First-principles data

Y3W2N6 (I4/mmm) / r²SCAN / interband ε2 at 3 eV 7.7 / interband ε2 at 5 eV 9.4
Mg4Pd3Ag (R-3m, No. 166) / r²SCAN / interband ε2 at 0.5 eV 37 / interband ε2 at 0.75 eV 9.6 / interband ε2 at 1 eV 4.1 / interband ε2 at 1.25 eV 2.5 / interband ε2 at 1.5 eV 1.9 / interband ε2 at 2 eV 3.3
Hf3Ru4Ge (Pmmm, No. 47) / r²SCAN / interband ε2 at 0.5 eV 30 / interband ε2 at 0.75 eV 27 / interband ε2 at 1 eV 23 / interband ε2 at 1.25 eV 24 / interband ε2 at 1.5 eV 25 / interband ε2 at 2 eV 20
CaMg2Cu9 (P63/mmc, No. 194) / r²SCAN / interband ε2 at 0.5 eV 133 / interband ε2 at 0.75 eV 86 / interband ε2 at 1 eV 36 / interband ε2 at 1.25 eV 17 / interband ε2 at 1.5 eV 11 / interband ε2 at 2 eV 8.4
VPtGa (Cmmm, No. 65) / r²SCAN / interband ε2 at 3 eV 18 / interband ε2 at 5 eV 9.6
Ru2I3Br3 (Pm) / r2SCAN+rVV10 / interband ε2 at 3 eV 6.0 / interband ε2 at 5 eV 3.4
beta-Zr / r²SCAN / interband ε2 at 3 eV 14 / interband ε2 at 5 eV 11
Y3Al2Sn4 (C2/m) / r²SCAN / interband ε2 at 3 eV 19 / interband ε2 at 5 eV 7.3
ScHfAg (Cmcm) / r²SCAN / interband ε2 at 3 eV 13 / interband ε2 at 5 eV 5.7
Ba3Zn4Ga4 (Immm, No. 71) / r²SCAN / interband ε2 at 0.5 eV 59 / interband ε2 at 0.75 eV 34 / interband ε2 at 1 eV 25 / interband ε2 at 1.25 eV 23 / interband ε2 at 1.5 eV 22 / interband ε2 at 2 eV 12
marcasite CoS2 / r²SCAN / interband ε2 at 3 eV 12 / interband ε2 at 5 eV 6.0
Mg2CuIn (Amm2, No. 38) / r²SCAN / interband ε2 at 3 eV 9.1 / interband ε2 at 5 eV 2.4
YInSn (P3m1, No. 156) / r²SCAN / interband ε2 at 3 eV 21 / interband ε2 at 5 eV 6.4
MgIr2Cu (C2/m, No. 12) / r²SCAN / interband ε2 at 0.5 eV 40 / interband ε2 at 0.75 eV 33 / interband ε2 at 1 eV 35 / interband ε2 at 1.25 eV 31 / interband ε2 at 1.5 eV 30 / interband ε2 at 2 eV 26
Sc2Rh5P2 (P4/mmm, No. 123) / r²SCAN / interband ε2 at 3 eV 14 / interband ε2 at 5 eV 9.2
Hf5RuZn4 (P4/mmm) / r²SCAN / interband ε2 at 3 eV 14 / interband ε2 at 5 eV 9.5
NbV3C2P2 (P3m1, No. 156) / r²SCAN / interband ε2 at 3 eV 13 / interband ε2 at 5 eV 12
W3B2 (P4/mbm, No. 127) / r²SCAN / interband ε2 at 0.5 eV 82 / interband ε2 at 0.75 eV 94 / interband ε2 at 1 eV 48 / interband ε2 at 1.25 eV 35 / interband ε2 at 1.5 eV 43 / interband ε2 at 2 eV 23
La3Ir3Ga2 (Cmcm) / r²SCAN / interband ε2 at 0.5 eV 89 / interband ε2 at 0.75 eV 57 / interband ε2 at 1 eV 47 / interband ε2 at 1.25 eV 30 / interband ε2 at 1.5 eV 21 / interband ε2 at 2 eV 19
EuZrS3 (Pnma, No. 62) / r²SCAN / interband ε2 at 0.5 eV 11 / interband ε2 at 0.75 eV 4.2 / interband ε2 at 1 eV 4.8 / interband ε2 at 1.25 eV 1.9 / interband ε2 at 1.5 eV 2.0 / interband ε2 at 2 eV 1.8
TbAl4 (Imma, No. 74) / r²SCAN / interband ε2 at 3 eV 21 / interband ε2 at 5 eV 6.5
ZrCo6Ge6 (Immm, No. 71) / r²SCAN / interband ε2 at 3 eV 14 / interband ε2 at 5 eV 15
MgHfPdPt (F-43m, No. 216) / r²SCAN / interband ε2 at 0.5 eV 106 / interband ε2 at 0.75 eV 74 / interband ε2 at 1 eV 22 / interband ε2 at 1.25 eV 10 / interband ε2 at 1.5 eV 6.1 / interband ε2 at 2 eV 5.6
Zr2NiAl8 (P4/mmm, No. 123) / r²SCAN / interband ε2 at 3 eV 16 / interband ε2 at 5 eV 14
SrMg3Pd (Pm-3m, No. 221) / r²SCAN / interband ε2 at 0.5 eV 19 / interband ε2 at 0.75 eV 7.1 / interband ε2 at 1 eV 17 / interband ε2 at 1.25 eV 13 / interband ε2 at 1.5 eV 11 / interband ε2 at 2 eV 14
Pd3Ga (Cmcm, No. 63) / r²SCAN / interband ε2 at 3 eV 9.8 / interband ε2 at 5 eV 5.5
ZrTiSe (P4/nmm) / r²SCAN / interband ε2 at 0.5 eV 31 / interband ε2 at 0.75 eV 19 / interband ε2 at 1 eV 20 / interband ε2 at 1.25 eV 25 / interband ε2 at 1.5 eV 19 / interband ε2 at 2 eV 19
MgTiRhZn (P4mm, No. 99) / r²SCAN / interband ε2 at 3 eV 20 / interband ε2 at 5 eV 9.1
TaFeCoPt (Pmmm, No. 47) / r²SCAN / interband ε2 at 3 eV 30 / interband ε2 at 5 eV 8.8
Ca6Sb2ON (Fm-3m, No. 225) / r²SCAN / interband ε2 at 0.5 eV 10 / interband ε2 at 0.75 eV 7.0 / interband ε2 at 1 eV 3.5 / interband ε2 at 1.25 eV 2.4 / interband ε2 at 1.5 eV 2.0 / interband ε2 at 2 eV 1.4
La4Pt2Ga5 (P2/m, No. 10) / r²SCAN / interband ε2 at 0.5 eV 97 / interband ε2 at 0.75 eV 61 / interband ε2 at 1 eV 41 / interband ε2 at 1.25 eV 31 / interband ε2 at 1.5 eV 24 / interband ε2 at 2 eV 15
Mg8ZnAl2 (Immm, No. 71) / r²SCAN / interband ε2 at 0.5 eV 87 / interband ε2 at 0.75 eV 41 / interband ε2 at 1 eV 37 / interband ε2 at 1.25 eV 75 / interband ε2 at 1.5 eV 62 / interband ε2 at 2 eV 28